Computed values

Calculations on the aqueous cleavage of the Si-N bond of Si(NH2)2(OH)-N(SiH3)2 (a cluster model of silicon nitride) by water (3 further explicit waters, in pure water, associative path) with DLPNO-CCSD(T)/CBS//B3LYP-D4 plus ωB97M-V/SMD solvation (remark: this method missed its lab check) yield a Gibbs free energy of the reactant complex relative to the separated reactants at 25 °C of 16.2 kJ/mol, a ΔG_TS1 vs. isolated reactants (Si–O bond making plus 2 H transfers, T = 25 °C) of 71.2 kJ/mol, a relative Gibbs energy of the intermediate adduct (25 °C, separated reactants taken as zero) of 10.7 kJ/mol, a Gibbs free energy of TS2 (Si–N bond cleavage with 2 H transfers) relative to the separated reactants at 25 °C of 67.4 kJ/mol and a Gibbs free energy of the product complex relative to the separated reactants at 25 °C of -36.0 kJ/mol.
With PBE0-D3(BJ), we obtain for gaseous SeMePh a min. d(Se-C) (central atom–ligand) of 1.901 Å, a max. Se-C bond length (central atom to ligand) of 1.934 Å, an intrinsic atomic orbital partial charge on the central selenium of 0.21 e and a central-atom Se charge from Bader charge analysis of 0.26 e.
With one-shot HSE06 on r2SCAN+rVV10 orbitals and geometries, we obtain for a free-standing rhombohedral (R3) HfO2(111) slab with 5 cation layers (5.1 × 5.1 × 5.1 Å cell setting, extra F⁻ on the positive side and F in place of O on the negative side, 1 each per 44 Å² cell) (remark: not checked against measurements; it may have no barrier to the lower form; rough, as the bare film leaves this phase; only metastable) a reaction energy ΔEr of the bare film with HF, releasing H2O, per pair of charges placed on the faces (negative if exothermic) of -2.173 eV.
With PBEsol, we obtain for Cu diffusing interstitially in monoclinic ZrO2 [P21/c] (path: the lowest for long-range travel within one plane, charge +1) (remark: not checked against measurements) a barrier height for migration of 1.73 eV, a ΔVm (> 0 if the migration barrier rises under compression) of 6.6 Å3, a strain derivative of the migration barrier for biaxial strain in the (001) plane (tensile positive) of -100 meV/% and a strain sensitivity of the diffusion (migration) barrier, ∂Em/∂ε, uniaxial stress along [100], tension positive of -26 meV/%.
With r2SCAN with semicore states, we obtain for an O atom (bonded to 2 In and 1 Ga at 1.84 to 2.12 Å) in amorphous InGaZnO4 with a low mass density of 5.24 g cm⁻³ (pristine, quenched model 1) (remark: such values missed their lab check; a learned potential made the glass) a nuclear quadrupole coupling constant C_Q of ¹⁷O of 4.46 MHz.
With transition-state theory with Eckart tunneling on PBE0-D3(BJ)//ωB97X-D3(BJ), we obtain for the gas-phase abstraction Cu(iPr-amd) + H → Cu(CH3CH(CH3)NC(CH2)NCH(CH3)CH3) + H2 (iPr-amd: N,N'-diisopropylacetamidinate) (remark: not checked against measurements) a log₁₀ of the second-order rate constant (cm³ molecule⁻¹ s⁻¹) in the infinite-pressure limit at 100 °C of -13.4, a log₁₀ of the second-order rate constant (cm³ molecule⁻¹ s⁻¹) in the infinite-pressure limit at 200 °C of -12.9, a log₁₀ of the second-order rate constant (cm³ molecule⁻¹ s⁻¹) in the infinite-pressure limit at 300 °C of -12.6 and a log₁₀ of the second-order rate constant (cm³ molecule⁻¹ s⁻¹) in the infinite-pressure limit at 400 °C of -12.3.
Calculations on an In atom (neighbours O at 2.15, 2.15, 2.16, 2.19, 2.25 and 2.27 Å; nearest metal Ga at 3.24 Å; 3.62 Å from the defect) at an O vacancy holding one H (charge 0; as H on metal; the missing O was bonded to 3 In and 1 Ga; nearest metals In at 1.6 Å, Ga at 2.2 Å, In at 2.3 Å, In at 3.3 Å and Ga at 3.6 Å) in amorphous In-Ga mixed oxide with a molar In-to-Ga ratio of 1:1 with r2SCAN (remark: a learned potential made the glass; this form is never the stable one in HSE06) yield a s contribution to the local spin moment in the PAW sphere of 0.001 electrons, a p contribution to the atom's net spin in its projector augmented-wave (PAW) sphere of 0.001 electrons and a d component of the site-projected spin magnetisation (PAW sphere) of 0.001 electrons.
Calculations on thermal ALD of Ru on Ru(0001) from Ru(dmpd)2, then N2O (doses: 10 Pa for 2 s then 100 Pa for 10 s, with 5 s purges, dmpd: 2,4-dimethylpentadienyl) with a mean-field microkinetic model on optB88-vdW//rev-vdW-DF2 (worse than guessing on published processes) (remark: this model missed its lab check; the model has no sink for the precursor's carbon, so any that stays limits growth; self-limited growth) yield a net growth per cycle of ruthenium at a deposition temperature of 400 °C of 1.5 atoms/nm².
With r2SCAN + a Boltzmann-Landauer line model, we obtain for a polycrystalline C11b MoSi2 interconnect line with no liner (trench twice as deep as wide, 295 K, diffuse walls, grains as long as the conductor is wide) (remark: not checked against measurements; some of the line model's inputs missed their lab checks; the grain boundaries' resistance may depend on the cell; the grain boundaries' resistance may not be converged) a resistivity added by grain-boundary scattering (10 nm wide trench) of 305 μΩ cm and a resistivity added by grain-boundary scattering (20 nm wide trench) of 152 μΩ cm.
With optB88-vdW//rev-vdW-DF2, we obtain for the reaction CHNH* → CH* + NH* on Si-terminated C54-TiSi2(111) (remark: not checked against measurements) a reaction energy E_rxn, non-interacting separate adsorbates of -0.39 eV.
With r2SCAN, we obtain for Be-substituted polar orthorhombic Hf0.5Zr0.5O2 with Be on 3.12% of cation sites and 1.56% of the O sites vacant to compensate it ((111) thin film under -2% biaxial strain, one quasirandom Zr16Hf15BeO63 supercell) (remark: not checked against measurements) a direction-averaged clamped-strain static permittivity of 24.7, a static dielectric constant normal to the film at fixed strain of 24.3, a one third of the trace of the optical dielectric tensor of 4.82, an εaa(0) at fixed strain, a being the long axis of 22.1, a clamped static relative permittivity along b of 24.9 and an εc at fixed strain (static, polar axis) of 27.0.
With r2SCAN+rVV10//rev-vdW-DF2, we obtain for SiH2OC(CH3)(CHC(CH3)(O))* → acac* + SiH2* on the Ru/Si-terminated (110) surface of CsCl-type RuSi (acac: acetylacetonate) (remark: not checked against measurements) a reaction energy E_rxn, non-interacting separate adsorbates of 0.74 eV.
With r2SCAN+rVV10, we obtain for the band of the rock of CH3 bonded to Si (mixed with the wag of SiH2 bonded to C and Si; the higher in wavenumber of 2 such; 2 modes per cell) at the reacting site before the step SiH2CH3* → SiH* + CH4(g) (at two bonded surface atoms (Si-SiH2CH3 and Si-H)) on otherwise H-terminated Si(110) (simulation cell of 1.3 nm²) an intensity-weighted harmonic frequency ΣI_iω_i/ΣI_i of 870 1/cm and a harmonic wavenumber with deuterium substituted for hydrogen of 677 1/cm.
Calculations on defect-pyrochlore SrSnO3 (stress-free, space group Fd-3m) with r2SCAN+rVV10 (remark: not checked against measurements; the defect-pyrochlore cell's phonons weren't tested) yield a smallest unit cell dimension of 10.586 Å, a median cell edge length of 10.586 Å, a longest lattice parameter of 10.586 Å, a volume per f.u. of 74.15 Å3 and a largest atomic shift from an ideal position of 0.20 Å.
Calculations on one Cl2 molecule in compacted amorphous SiO2 (closest guest–host pair Cl···O at 2.48 Å, in one cell's bottleneck, bounded by a ring of 9 Si plus 9 O and centred 1.83 Å from the nearest atom of the glass without the guest) with r2SCAN+rVV10 (remark: not checked against measurements; the glass is a bond-switching model; for the intact gas, which may also react with the glass) yield an ETS − E_gas for permeation (TS: highest point of the easiest path through the glass, gas: free-gas reference state) of 3.80 eV, a diffusion activation energy ED (maximum along the most favourable pathway through the glass, measured from the most stable site) of 2.94 eV and a zero-point energy (ZPE) correction to the energy barrier for permeation of 0.06 eV.
With PBEsol, we obtain for cleavage along a (0001) plane doped with Pd at Co sites in Co [P63/mmc] (Pd coverage 4.78 atoms nm⁻² or 1 per 4 primitive 1×1 cells, no net cell charge, cleavage through a 1.98 Å interlayer gap) an energy per unit area to pull the two half-crystals rigidly apart by 0.25 Å of 0.401 J m⁻², an energy per unit area to pull the two half-crystals rigidly apart by 0.45 Å of 1.028 J m⁻², an energy per unit area to pull the two half-crystals rigidly apart by 0.52 Å of 1.266 J m⁻², an energy per unit area to pull the two half-crystals rigidly apart by 0.65 Å of 1.704 J m⁻², an energy per unit area to pull the two half-crystals rigidly apart by 0.9 Å of 2.480 J m⁻² and an energy per unit area to pull the two half-crystals rigidly apart by 1.4 Å of 3.600 J m⁻².